{"compound": "tetragonal niobium trialuminide", "space_group": "I4/mmm", "system": "D0₂₂, uniaxial tension along [001], other stresses relaxed", "method": "r2SCAN meta-GGA", "volume change at 15% tensile strain [%]": 12.5}
{"compound": "monoclinic zirconia", "space_group": "P21/c", "system": "Au_Zr, q = -1", "method": "r2SCAN meta-GGA", "remark": "such values missed their lab check", "O 1s binding-energy shift from the defect-free crystal in the initial-state approximation (average of 2 atoms 2.0 Å from the defect center, 3rd highest shift of 3 distinct groups at that distance) [eV]": 0.48, "initial-state ΔEB(O 1s) w.r.t. perfect crystal (one atom at r = 2.0 Å from defect center, 2nd highest value of 3 site types at this r) [eV]": 0.55, "initial-state O 1s BE shift vs. pristine bulk (one atom at 2.0 Å from the defect center, highest-valued of 3 distinct environments there) [eV]": 0.73, "initial-state O 1s BE shift vs. pristine bulk (one atom, 2.9 Å from defect center) [eV]": -0.72, "initial-state ΔBE(O 1s) w.r.t. perfect crystal (one atom at r = 3.0 Å from defect center, 3rd highest value of 3 site types at this r) [eV]": -0.84, "initial-state ΔEB(O 1s) w.r.t. perfect crystal (one atom at r = 3.0 Å from defect center, 2nd highest value of 3 site types at this r) [eV]": -0.64}
{"compound": "gas-phase oxidative addition Ru(CH3)Cp(CO) + CH3OH → RuH(CH3O)(CH3)Cp(CO)", "method": "ωB97X-D3(BJ)", "Ru partial charge in the first reactant (Hirshfeld scheme) [e]": 0.32, "d(O–H) of the reacting bond in the second reactant [Å]": 0.96, "MBO of the reacting O–H bond in reactant 2": 0.98, "Hirshfeld atomic charge q(O) in the second reactant [e]": -0.26}
{"compound": "platinum", "system": "v_Pt–Ni_Pt complex, most stable configuration on the diffusion path", "method": "RPBE", "local magnetic moment on the solute atom [μB]": 0.9, "change in total magnetic moment due to the defect [μB]": 4.2}
{"compound": "amorphous gallium-zinc oxide (5:1 Ga:Zn)", "system": "O atom (bonded to 3 Ga at 1.80 to 2.17 Å), sample 5, generated by quenching, no defect introduced", "method": "r2SCAN meta-GGA", "remark": "such values missed their lab check; a learned potential made the glass; the sign means little, as η is near 1", "¹⁷O C_Q [MHz]": -5.48, "electric field gradient asymmetry parameter": 0.96}
{"compound": "Ge(100)-(2×1) with one OH and one H coadsorbed on each dimer in a non-alternating arrangement along the row", "system": "Ti atom (in C6H18N3Ti; bonded to 3 N, and to O of the surface) of the adsorbed product of the step O-H* + Ti(NMe2)4 → O-Ti(NMe2)3* + HNMe2, surface coverage 0.78 nm⁻²", "method": "HSE06 ΔSCF on r2SCAN+rVV10 geometries", "remark": "not checked against measurements; the product may have lower forms; less sure, as electrons probably drifted into a level that the hole pulls down; less sure for a transition metal in a compound", "core-level Ti 2p3/2 binding-energy shift (relative to Ti bonded to 4 N in gaseous Ti(NMe2)4) [eV]": -0.18}
{"compound": "tetragonal hafnium silicate", "space_group": "I41/amd", "system": "v_O–Si_Hf complex, q = 0", "method": "r2SCAN meta-GGA", "remark": "such values missed their lab check, which had only other elements; the frozen core may make Hf's shifts 10 to 20% too large", "initial-state Hf 4f BE shift vs. pristine bulk (one atom, 2.8 Å from defect center) [eV]": -0.05}
{"compound": "α-AlF3(01-12) at its fivefold site", "system": "reaction Al(OH)2* + F* → Al vacancy + AlF(OH)2(g) at a top Al atom (originally bonded to 5 F), 1.92 nm² cell", "method": "ωB97M-V//r2SCAN+rVV10", "remark": "not checked against measurements", "E_des of the etch product [eV]": 6.12}
{"compound": "Ta substituting for Al at the (112)[1-10] symmetric tilt grain boundary in θ-CuAl2", "system": "one solute atom per 0.83 nm²", "method": "DFT (PBEsol)", "remark": "not checked against measurements; the fracture surfaces are metastable", "Rice-Wang change in cleavage work per impurity atom (negative when embrittling), impurity at its minimum-energy site on either cleaved surface [eV]": 0.23}
{"compound": "interstitial Ag solute atom in hydrogenated amorphous silicon carbonitride SiCN:H (21% H)", "system": "EF − E_VBM = Eg/2", "method": "HSE06 on r2SCAN geometries", "remark": "not checked against measurements; the glass is a bond-switching model; no lower charge was tried; the guest binds to a flaw of the glass in some cells", "stable charge state q [e]": 1}
{"compound": "the gas-phase ligand exchange MoF5 + Al(N(CH3)2)3 → Mo(N(CH3)2)F4 + Al(N(CH3)2)2F", "method": "transition-state theory with Eckart tunneling on PW6B95-D3(BJ)//ωB97X-D3(BJ)", "remark": "not checked against measurements; in ωB97M-V at 300 °C it's limited by collisions, so only an upper bound; a lower saddle may exist; overstated, as the saddle lies below the reactants; the pair may be trapped as a complex", "log10 k_HPL at 100 °C (k in cm³/molecule/s)": -9.6, "log10 k_HPL at 200 °C (k in cm³/molecule/s)": -9.6, "log10 k_HPL at 300 °C (k in cm³/molecule/s)": -9.5, "log10 k_HPL at 400 °C (k in cm³/molecule/s)": -9.5}
{"compound": "tin-doped InAlP2 (P-4m2) containing 3.4×10²⁰ cm⁻³ of substitutional Sn_Al (3.12% of that sublattice)", "system": "ordered alloy, periodic dopants in charge state q = 0, undoped lattice parameters from r2SCAN, w/o SOC", "method": "r2SCAN meta-GGA", "remark": "not checked against measurements; its carriers are neither clearly free nor bound", "calculated VBM-referenced mean energy of the in-gap impurity band (IB) for majority spin [eV]": 1.83, "calculated lowest energy of the dopant-induced majority-spin band in the gap, referenced to the top of the valence band [eV]": 1.60, "calculated highest energy of the dopant-induced gap band in the majority spin channel with respect to the VBM [eV]": 1.90, "occupancy of the majority-spin in-gap impurity band [%]": 86, "Sn-projected weight of the in-gap impurity band (majority spin) [%]": 29, "weight on the first coordination shell of Sn of the majority-spin impurity band (IB) within the bandgap [%]": 45}
{"compound": "gas-phase ion-pair formation e⁻ + SbCl2(OSiMe3) → SbCl2⁻ + OSiMe3⁺ (rearranged) + e⁻", "method": "B2GP-PLYP-D3(BJ)//ωB97X-D3(BJ)", "remark": "not checked against measurements; a ground state's spin is unsure", "thermodynamic threshold energy at 0 K [eV]": 8.05}
{"compound": "bare β-Ga2O3(010)", "system": "O atom (bonded to C, and to 2 Ga of the surface) of intact adsorbed HCOOH, coverage 0.73 per nm²", "method": "r2SCAN ΔSCF on r2SCAN+rVV10 geometries", "remark": "not checked against measurements; the surface is metastable, as it has a lower form; at best metastable, as a reacted form is lower; a bond of the surface opens", "O 1s core-electron binding energy shift (ΔCEBE) relative to O bound to C in an isolated HCOOH molecule [eV]": -1.44, "O 1s BE shift, initial-state part (reference: O bonded to C in gas-phase HCOOH) [eV]": 1.07, "O 1s BE shift due to final-state effects, referenced to O bound to C in HCOOH vapor [eV]": -2.51}
{"compound": "zincblende SiGe", "system": "v_Si–Ga_Si complex, an ordered alloy, charge 0, spin 1/2, about C1 symmetry, nucleus: Si with 4 Ge at 2.39 to 2.43 Å, 5.95 Å from the atom with the most spin", "method": "HSE06 hybrid DFT", "remark": "the isotropic part lacks core polarization", "isotropic part of the ²⁹Si hyperfine tensor [MHz]": -25.2, "anisotropic HF interaction constant b for ²⁹Si (defined by A∥ = a + 2b) [MHz]": -5.10}
{"compound": "H3PO4-mediated Si–N bond cleavage in the SiF3-NHSi(OH)3 cluster model of SiN_x in water", "system": "3 additional explicit H₂O, etchant at 1 mol L⁻¹, associative reaction path", "method": "ωB97M-V/C-PCM//B3LYP-D4", "remark": "this method missed its lab check; the change with temperature is unreliable; another path, with a much lower barrier, may be taken instead; ωB97M-V's Si-N barriers are far below those from measured etch rates", "log10 of the per-bond transition state theory rate in s⁻¹ at 80 °C in 1 M etchant": 4.9, "log10 of the per-bond transition state theory rate in s⁻¹ at 160 °C in 1 M etchant": 4.2}
{"compound": "unsupported 6-cation-layer Hf0.5Zr0.5O2 (100) slab cleaved from the antipolar Pbca phase", "system": "indices defined for lattice constants 10.0, 5.2, 5.1 Å, hafnium and zirconium occupying alternate planes, double-sided adsorption with 2 HCl per side in a 27 Å² cell", "method": "r2SCAN+rVV10", "remark": "not checked against measurements", "avg. bond length (cation layer no. 1 from the surface, top/bottom avg.) [Å]": 2.216, "avg. bond length (cation layer no. 2 from the surface, top/bottom avg.) [Å]": 2.140, "avg. bond length (cation layer no. 3 from the surface, top/bottom avg.) [Å]": 2.141}
{"compound": "HCOOH on fluorinated cubic bixbyite Y2O3(111) with F_br at 3.1 nm⁻²", "system": "molecularly adsorbed at 0.52 per nm²", "method": "r2SCAN+rVV10", "remark": "not checked against measurements; at best metastable, as a reacted form is lower in r2SCAN+rVV10", "adsorption energy E_ads (negative = exothermic) [eV]": -1.40}
{"compound": "C on N's site with added H near the interface of Al2O3 on GaN(0001)", "system": "6.1 Å into the GaN from interface 2, the N face, (000-1), of GaN against Al2O3", "method": "HISS", "remark": "one site in one model; not checked against measurements", "hydrogen binding energy (positive when bound, relative to the free atom) for a charge-conserving reaction at q = 0 [eV]": 3.45, "H BE w.r.t. isolated atom (Fermi level at GaN VB maximum, positive = bound) [eV]": 3.06, "energy gain on capture of a neutral H atom from vacuum (Fermi level at the centre of the GaN gap, positive if exothermic) [eV]": 2.53, "H binding energy relative to the gas-phase atom (positive when bound, electron chemical potential at the GaN CBM) [eV]": 0.50}
{"compound": "α-quartz germanium dioxide", "space_group": "P3121", "system": "Cu_Ge", "method": "HSE06 hybrid DFT", "remark": "less sure for a partly filled d or f shell; the host's gap may be too narrow; not converged with the cell's size; this method missed its lab check", "double acceptor level (−/2−) above Ev [eV]": 3.99, "double acceptor level (−/2−) below Ec [eV]": 1.60}
{"compound": "aluminum nitride", "system": "W_Al, charge +2, spin 1/2, about Cs symmetry, nucleus: N with 1 W at 1.96 Å and 3 Al at 1.96 Å, 1.96 Å from the atom with the most spin", "method": "r2SCAN on HSE06 geometries", "¹⁴N NQCC [MHz]": -0.81, "net unpaired spin inside the atomic Voronoi polyhedron [electrons]": 0.066}
{"compound": "MgO", "space_group": "Fm-3m", "system": "N on O's site next to Na on Mg's site, charge +3, spin 1/2, about C1 symmetry, nucleus: Mg with 5 O at 1.87 to 2.47 Å and 1 N at 1.96 Å, 1.96 Å from the atom with the most spin", "method": "PBEsol on HSE06 geometries", "remark": "the isotropic part lacks core polarization", "isotropic HFCC of magnesium-25 [MHz]": -8.14, "axial component b of the ²⁵Mg hyperfine tensor (A∥ = A_iso + 2b) [MHz]": -1.42}
{"compound": "alpha-alumina", "space_group": "R-3c", "system": "Re_Al, net spin moment: 3 μB for charge +1, 2 μB for charge 0", "method": "HISS", "remark": "from an extrapolated curve; such barriers missed their lab check, and real ones can be far lower", "classical e⁻ capture barrier (CCD curve crossing, q_initial = +1) [eV]": 2.09}
{"compound": "Cl adatom on C-precovered, Si-terminated Mo3Si(110) (8.9 C/nm²)", "system": "lateral cell area: 1.35 nm²", "method": "r2SCAN+rVV10//rev-vdW-DF2", "remark": "the same calculation in rev-vdW-DF2 missed its lab check on clean surfaces; the surface itself rearranges; may include a further rebuilding of the surface", "E_ads (negative if bound) [eV]": -3.79, "ΔE_ads relative to the clean surface (positive = weaker adsorption) [eV]": -0.44}